Computed values

detailed balance with unit sticking on rev-vdW-DF2 run on adsorbed SiBr4 on the Mo–Si-terminated t-MoSi2(110) surface (t = tetragonal) (remark: this method missed its lab check on binding energies) finished: log10 of the rate constant for desorption in s⁻¹ at 200 °C = -9.9, log10 of the rate constant for desorption in s⁻¹ at 300 °C = -5.4, log10 of the rate constant for desorption in s⁻¹ at 400 °C = -2.3
ωB97X-D3(BJ) run on gaseous CuCl2⁺, singlet, rearranged, cation of: copper dichloride finished: vibrational zero-point energy = 0.047 eV
harmonic transition-state theory on optB88-vdW//rev-vdW-DF2 run on CH3NH* → CH3* + NH* on Si-terminated Mo3Si(110) (remark: the same calculation in rev-vdW-DF2 missed its lab check on barriers) finished: log10(kf/s⁻¹) at 200 °C = -6.5, log10(kf/s⁻¹) at 300 °C = -3.1, log10(kf/s⁻¹) at 400 °C = -0.8, 300 °C reverse rate constant per site at unit coverages, log10(k/s⁻¹) = -6.9
r²SCAN+rVV10 run on double vacancy of adjoining W and Se sites in an unsupported 2H-phase WSe2 monolayer (remark: such values missed their lab check) finished: (+1/0) charge transition level above the VBM = -0.11 eV, (+1/0) charge transition level below the CBM = 1.81 eV, defect level ε(+1/0) with respect to the vacuum level = -5.45 eV, (0/-1) charge transition level above the VBM = 0.90 eV, (0/-1) charge transition level below the CBM = 0.80 eV, defect level ε(0/-1) with respect to the vacuum level = -4.45 eV
DD-PBE0 on HSE06 geometries run on bixbyite indium(III) oxide, point defect Cu_In, charge -1, spin 1/2, on the In site with 6 O at a mean 2.19 Å, about C2 symmetry, nucleus: O with 3 In at 2.07 to 2.14 Å, 2.43 Å from the atom with the most spin, mean of 2 alike (remark: the sign means little, as η is near 1) finished: ¹⁷O quadrupolar coupling constant CQ = 2.57 MHz
ωB97M-V//r²SCAN+rVV10 run on OH-terminated amorphous SiO2 (4.1 OH nm⁻²), reaction O-[C4H12NSi]* + HfCl4 → O-HfCl3* + [C4H12NSi]Cl at a full inhibitor layer of bis(dimethylamino)dimethylsilane (bound by SiMe2(NMe2)2 + H* → SiC4H12N* + C2H7N; 2.1 per nm²), less one molecule per cell,, lateral cell area: 1.45 nm² (remark: not checked against measurements; one patch of a glass that a learned potential made; the reference layer relaxed to a lower form; the slab has a lower form) finished: TS energy relative to separated reactants = 0.57 eV, activation energy from the adsorbed state = 1.97 eV, reaction energy from the separated reactants to the adsorbed products = -0.38 eV, overall energy change of reaction from isolated reactants to isolated products = -0.01 eV
HSE06 at r²SCAN's lattice run on hexagonal gallium nitride, H_i-Sn_Ga associate, charge state 0, Cs symmetry finished: H–Sn bond length at the defect (72-site supercell, single k-point) = 1.825 Å
r²SCAN+rVV10 run on free-standing brookite TiO2(100) slab with 6 cation layers, top and bottom surfaces each with 3 H2O added per 28 Å², Miller indices of the 9.2 × 5.4 × 5.1 Å cell (remark: not checked against measurements; these methods wrongly put other TiO2 phases below rutile) finished: energy relative to bulk rutile (P42/mnm) and isolated H2O at 0 K = -185.3 meV per cation, excess energy of the underlying bulk polymorph over bulk rutile (P42/mnm) = -15.8 meV per cation
DFT-HSE06 run on disilicon dinitride oxide (#36), H_i-N_O associate, charge +1, spin 1/2, about Cs symmetry, nucleus: H with 1 N at 1.03 Å, part of the defect, 1.03 Å from the atom with the most spin finished: ¹H principal hyperfine coupling constant (smallest in magnitude) = 1.48 MHz, ¹H A-tensor principal component of second-largest magnitude = -49.0 MHz, strongest principal component of the ¹H hyperfine interaction = -78.0 MHz
r²SCAN+rVV10 run on reconstructed hydroxylated hexagonal La2O3(0001) (OH-terminated) with 10.0 OH/nm² replaced by Cl, lateral cell area of 1.20 nm² (remark: a rebuilt layer, which a real surface needn't reach) finished: mean net atomic charge (Bader) before modification, surface La that gains 3 added Cl neighbours = 2.15 e, mean Bader charge of surface La bonded to 3 added Cl, after modification = 2.09 e, mean d(La–O) of intact back bonds, pre-modification, surface La receiving 3 added Cl = 2.520 Å, post-modification average La–O back-bond distance (unbroken bonds) at surface La sites with 3 added Cl = 2.317 Å
PBE0-D3(BJ)//ωB97X-D3(BJ) run on gas-phase ion-pair formation e⁻ + SiH3CH2SiH2Me → SiH2Me⁻ + CH2SiH3⁺ (rearranged) + e⁻, parent molecule: 1,3-disilabutane (remark: not checked against measurements) finished: thermochemical threshold at 0 K = 9.63 eV
ωB97X-D3(BJ) run on gaseous Ru(dmbd)(CO)3, name: tricarbonyl(2,3-dimethylbutadiene)ruthenium finished: q_Hirshfeld(Ru) = 0.29 e, Hirshfeld charge on the 2,3-dimethylbutadiene ligand = -0.13 e, Hirshfeld charge q(CO) of each carbonyl ligand = -0.05 e
ωB97M-V//PBE0-D3(BJ) run on the gas-phase reaction Sn(iPr)(NMe2)3 → SnH(iPr)(NMe2)2 + MeN=CH2 (remark: not checked against measurements) finished: reaction enthalpy ΔHr at T = 298 K = 101.8 kJ/mol, ΔGr at 298 K and 1 bar = 48 kJ/mol, ΔGr at 500 K and 1 bar = 9 kJ/mol, ΔGr at 700 K and 1 bar = -29 kJ/mol
LAK on r²SCAN geometries run on amorphous In-Ga-Zn-O (In:Ga:Zn = 1:4:1), Ga atom (bonded to 5 O; 3.21 Å from the defect) at an O vacancy holding one H (charge +1; as H on metal; the missing O was bonded to 3 Ga; nearest metals Ga at 1.8 Å, Ga at 2.3 Å, Ga at 2.8 Å, Ga at 3.0 Å and Ga at 3.1 Å) (remark: such values missed their lab check; a learned potential made the glass) finished: C_Q (e²qQ/h) of ⁷¹Ga = 7.1 MHz
B2GP-PLYP-D3(BJ)//ωB97X-D3(BJ) run on the gas-phase ion-pair formation e⁻ + ZrCpBr → ZrCp⁺ + Br⁻ + e⁻ (remark: not checked against measurements) finished: thermochemical threshold at 0 K = 7.24 eV
optB88-vdW//rev-vdW-DF2 run on Ta(CH3)(ads) → Ta(CH2)(ads) + H(ads) on Si-terminated TaSi2(10-12) (remark: the same calculation in rev-vdW-DF2 missed its lab check; the barrier may be too low, as DFT didn't follow the whole path) finished: transition-state energy relative to the adsorbed reactant = 1.05 eV